DFT results

HISS run on In2Al2P3As (space group P3m1), on the lattice of Ga2Al2P3As finished: calculated min. direct gap = 2.544 eV
r2SCAN+rVV10 run on PdIr2Si2 (space group P-3m1) finished: near-Fermi-level density of states (DOS, window half-width ≈ 0.2 eV) = 0.528 states/eV per atom
PET-OMAD-S (machine-learned potential) run on WAu3 (space group Pmmm) finished: atomic volume = 16.4 Å3/atom
PET-OMAD-S (machine-learned potential) run on HfNiSi (space group Pnma) finished: atomic volume = 14.3 Å3/atom